Simulation summary

With r²SCAN, we obtain for PtZn4 (space group Cm, No. 8) a formation energy per atom of -0.35 eV per atom.
Calculations on LiZnGaO3 (space group P21, No. 4) with HSE yield a formation energy per atom of -1.91 eV per atom.
Calculations on Ni2IrPt2 (space group C2/m, No. 12) with r²SCAN+rVV10 yield a formation energy per atom of -0.01 eV per atom.
With r²SCAN, we obtain for Mo3Re2Tc3 (space group R32) a formation energy per atom of 0.03 eV per atom.
With r²SCAN, we obtain for Li4RuSi (space group P4/nmm, No. 129) a formation energy per atom of -0.30 eV per atom.
With r²SCAN, we obtain for Mn2Cu4Ga9 (space group P-3m1, No. 164) a formation energy per atom of -0.10 eV per atom.
With r²SCAN, we obtain for Ca4DyO5 (space group R-3m, No. 166) a formation energy per atom of -3.18 eV per atom.
Calculations on GaGe3PS6 (space group R3m) with HSEsol yield a formation energy per atom of -0.37 eV per atom.
Calculations on LuHf3Pt4Sn4 (space group P-43m, No. 215) with r²SCAN yield a formation energy per atom of -1.09 eV per atom.
Calculations on Tl2PdAs4Se6S2 (space group P-1, No. 2) with r²SCAN+rVV10 yield a formation energy per atom of -0.24 eV per atom.
With r²SCAN, we obtain for Y5Ir2Si (space group I4/mcm, No. 140) a formation energy per atom of -0.75 eV per atom.
Calculations on TlSbO2 (space group Cc, No. 9) with r²SCAN yield a formation energy per atom of -1.17 eV per atom.
With r²SCAN+U, we obtain for Cu2ScO4 (space group C2/c) a formation energy per atom of -1.84 eV per atom.
With r²SCAN, we obtain for Zn5O4S (space group P63/mmc, No. 194) a formation energy per atom of -1.24 eV per atom.
Calculations on HfSeS (space group R3m) with HSE06+D3 yield a formation energy per atom of -1.64 eV per atom.
With r²SCAN, we obtain for SrSn2Bi2 (space group R-3m, No. 166) a formation energy per atom of -0.36 eV per atom.
With r²SCAN, we obtain for Dy2S3 (space group Pnma, No. 62) a formation energy per atom of -2.40 eV per atom.
With HSEsol, we obtain for Ba3GaN3 (space group Pnma) a formation energy per atom of -0.57 eV per atom.
Calculations on TlPbZrNbO6 (space group R3m, No. 160) with HSE yield a formation energy per atom of -2.33 eV per atom.
With HSE, we obtain for NaCu2SiS2F3 (space group P2, No. 3) a formation energy per atom of -1.79 eV per atom.
Calculations on Tm4S3 (space group R-3m, No. 166) with GGA-PBEsol yield a formation energy per atom of -1.76 eV per atom.
With r²SCAN, we obtain for bixbyite Y2O3 a formation energy per atom of -3.88 eV per atom. When it is measured, the formation enthalpy is -455.4 kcal/mol (cubic, 298 K).
Calculations on V5Si3 (space group I4/mcm, No. 140) with r²SCAN yield a formation energy per atom of -0.59 eV per atom. When it is measured, the formation enthalpy is -115 kcal/mol (tetragonal, 298 K).
With HSE, we obtain for BaCo(SO4)2 (space group R-3, No. 148) a formation energy per atom of -1.92 eV per atom.
With r²SCAN+rVV10, we obtain for Zr3Co3CuSnBi2 (space group Imm2) a formation energy per atom of -0.33 eV per atom.
With r²SCAN, we obtain for Al3BC (space group P3m1, No. 156) a formation energy per atom of 0.07 eV per atom.
With r²SCAN, we obtain for Bi2Ge2O7 (space group P21/c, No. 14) a formation energy per atom of -1.58 eV per atom.
Calculations on Mg3N2 (space group Pbcn, No. 60) with r²SCAN yield a formation energy per atom of -0.84 eV per atom. Experiment gives Mg3N2 (Ia-3) a formation enthalpy of -110.7 kcal/mol, or -0.9601 eV/atom (from heat of explosion of lead azide-metal powder mixtures, explosion calorimetry).
With r²SCAN+U, we obtain for CaMnAlF7 (space group P2/m) a formation energy per atom of -3.68 eV per atom.
Calculations on NbFeSb half-Heusler with r²SCAN yield a formation energy per atom of -0.26 eV per atom.
Calculations on Nd2MgSnO6 (space group P21/c) with r²SCAN yield a formation energy per atom of -3.04 eV per atom.
With r²SCAN, we obtain for SrAuAl4 (space group Cmcm, No. 63) a formation energy per atom of -0.36 eV per atom.